Simulation summary

Q: What does hybrid DFT (HSE06) give for BaYb2O4 in Pnma?
A: The calculated minimum vertical gap between the valence and conduction bands is 4.56 eV.

Task: estimate the r²SCAN+rVV10 result for CsInPo2 in I4/mcm, No. 140.
Answer: in-plane (ab) electron effective mass 0.34 m_e and electron effective mass m_e* along the c direction 0.20 m_e

Q: What does hybrid DFT (HSE06) give for C3H8BrNPd in P21/c, No. 14?
A: The calculated energy gap is 4.35 eV.

Q: What does DFT (r2SCAN) give for Hf3NbAl8 in R3m, No. 160?
A: The rigidity modulus is 102 GPa, the modulus of elasticity in tension is 244 GPa, the ν is 0.19, the crystallographic density D_x is 6.97 g/cm³, the incompressibility K is 133 GPa and the universal elastic anisotropy index is 0.03.